First-principles data

DFT (r2SCAN) run on Ge4Hf2Ni4Ti (Immm), neutral antisite germanium on the nickel sublattice, 33 atoms per supercell finished: density of states within about 0.4 eV of the Fermi level = 0.463 states/eV per atom
EV93 run on InLa3Sn3 (C2/m) finished: density of states within about 0.4 eV of the Fermi level = 0.702 states/eV per atom
DFT (LDA) run on CrHfN (P4/nmm), substitutional iron on the chromium site, site fraction 1/8 finished: density of states within about 0.4 eV of the Fermi level = 0.584 states/eV per atom, net spin moment of the cell = 0.051 μB, largest spin moment on one atom = 0.023 μB
hybrid DFT (HSE06) run on NpAl3 (Pm-3m), Ca substituting for Np, 1 in 8 (remark: not the ground state) finished: density of states within about 0.4 eV of the Fermi level = 0.583 states/eV per atom, spin polarisation near the Fermi level = 39.08 %, net spin moment of the cell = 26.36 μB, largest spin moment on one atom = 3.456 μB
DFT-PBEsol run on Cu2O3 (Cmmm), substitutional zinc on the copper site (site 2 of 3), site fraction 1/12 finished: density of states within about 0.4 eV of the Fermi level = 0.647 states/eV per atom, spin polarisation near the Fermi level = -2.62 %, net spin moment of the cell = 1.982 μB, largest spin moment on one atom = 0.137 μB
hybrid DFT (HSE06) run on Ga4TaZn2 (I4/mmm), substitutional thallium on the gallium site, site fraction 1/16 finished: density of states within about 0.4 eV of the Fermi level = 0.307 states/eV per atom
hybrid DFT (HSE06) run on Ba2CaGe3La3Sn3 (C2) finished: density of states within about 0.4 eV of the Fermi level = 0.579 states/eV per atom
r2SCAN+rVV10 run on ScTe (P6_3/mmc), substitutional sulfur on the tellurium site (site 2 of 2), 25% S doping (remark: doubtful: the average over energy may be far from the value at the Fermi level itself, and can even change the other way) finished: density of states within about 0.4 eV of the Fermi level = 0.667 states/eV per atom
rMS-RPBEl run on InMgRh4Zn2 (P4/mmm), substitutional gold on the magnesium site, site fraction 1/4 finished: density of states within about 0.4 eV of the Fermi level = 0.509 states/eV per atom
rVV10 run on PtTe (R-3m), substitutional iodine on the tellurium site, site fraction 1/26 finished: density of states within about 0.4 eV of the Fermi level = 0.489 states/eV per atom
DFT (LDA) run on ordered Sc3Ga0.25Al0.75 (P4/mmm) finished: density of states within about 0.4 eV of the Fermi level = 1.321 states/eV per atom
hybrid DFT (HSE06) run on Mo2PtAl9 (R3), Zn substituting for Al (site 3 of 5), 1 in 36 finished: density of states within about 0.4 eV of the Fermi level = 0.317 states/eV per atom
SG4 run on Ti2Nb2CN3 (P4mm) finished: density of states within about 0.4 eV of the Fermi level = 0.424 states/eV per atom
DFT-PBEsol run on Ag2GaSe4Sn (I-4), neutral silver vacancy (site 2 of 2), 40 atoms per supercell finished: density of states within about 0.4 eV of the Fermi level = 0.164 states/eV per atom
DFT-PBEsol run on ordered Sc2In0.5Al0.25Ga0.25 (Imm2) finished: density of states within about 0.4 eV of the Fermi level = 1.153 states/eV per atom, highest zone-centre vibration of the computed cell = 279.1 cm⁻¹, energy of mixing from Sc4InAl and Sc4InGa in the P-6m2 structure = -1.954 meV/atom
hybrid DFT (HSE06) run on Al9Ni2Sr (P6/mmm) finished: density of states within about 0.4 eV of the Fermi level = 0.290 states/eV per atom
DFT (r2SCAN) run on Mg4IrCu3 (P4/mmm), neutral Cu vacancy (site 1 of 3), 32-atom cell finished: density of states within about 0.4 eV of the Fermi level = 0.357 states/eV per atom
DFT-PBEsol run on ordered Sn1.5Si2.5GeC3 (P1), substitutional nitrogen on the carbon site (site 4 of 6), site fraction 1/12 finished: density of states within about 0.4 eV of the Fermi level = 0.172 states/eV per atom
r2SCAN+rVV10 run on FeNb2S6 (C2/m) finished: density of states within about 0.4 eV of the Fermi level = 0.241 states/eV per atom, spin polarisation near the Fermi level = -21.12 %, largest spin moment on one atom = 2.547 μB
hybrid DFT (HSE06) run on AuLa2Rh3 (R-3m), neutral gold vacancy, 24 atoms per supercell finished: density of states within about 0.4 eV of the Fermi level = 0.520 states/eV per atom
DFT (r2SCAN) run on Ag5Au5Ba2 (Pmmm), neutral barium vacancy (next to 12 Ag and 6 Au), 24 atoms per supercell finished: density of states within about 0.4 eV of the Fermi level = 0.306 states/eV per atom
HSEsol run on AlCr3Nb2 (R-3m), substitutional cadmium on the aluminum site, site fraction 1/4 finished: density of states within about 0.4 eV of the Fermi level = 0.452 states/eV per atom
WC run on GaMn2 (I4/mmm) finished: density of states within about 0.4 eV of the Fermi level = 0.935 states/eV per atom
DFT (r2SCAN) run on Ag7Ga2Zn2 (Imm2) finished: density of states within about 0.4 eV of the Fermi level = 0.244 states/eV per atom
r2SCAN+rVV10 run on MoNbS8Sn2 (Pmm2), substitutional gallium on the tin site (site 2 of 2), site fraction 1/4 finished: density of states within about 0.4 eV of the Fermi level = 0.501 states/eV per atom
DFT (LDA) run on ordered InAs0.5Sb0.5 (P4/nmm), substitutional silicon on the arsenic site, site fraction 1/8 finished: density of states within about 0.4 eV of the Fermi level = 0.386 states/eV per atom
TM run on MoVS2Se2 (Pm), neutral S-on-Mo antisite (next to 4 S and 2 Se), 24-atom cell finished: density of states within about 0.4 eV of the Fermi level = 0.352 states/eV per atom, spin polarisation near the Fermi level = -14.80 %, net spin moment of the cell = 3.557 μB, largest spin moment on one atom = 0.868 μB
MS-PBEl run on SiZr2 (I4/mcm), substitutional sodium on the silicon site, 6.25% Na doping finished: density of states within about 0.4 eV of the Fermi level = 0.603 states/eV per atom
PBEsol+D3(BJ) run on BaGeLaSi (Cmc2_1) finished: density of states within about 0.4 eV of the Fermi level = 0.689 states/eV per atom
WC run on MgSc2InN (P4/mmm) finished: density of states within about 0.4 eV of the Fermi level = 0.284 states/eV per atom
DFT (r2SCAN) run on Ag2Cu5Ni (Pmmm), neutral carbon at an interstitial site, 32 atoms per supercell finished: density of states within about 0.4 eV of the Fermi level = 0.351 states/eV per atom
OFR2 run on BGaPSb (Cm) finished: density of states within about 0.4 eV of the Fermi level = 0.066 states/eV per atom